## As1 La1 N1 Ni1 [P4/nmm]
r²SCAN results
formation energy: -1.0 eV/atom

## Sb4TeSe2 [R3m]
r2SCAN+D4 results
volumetric mass density: 6.15 g/cm3
density of states at the Fermi level: 0.01 per eV per atom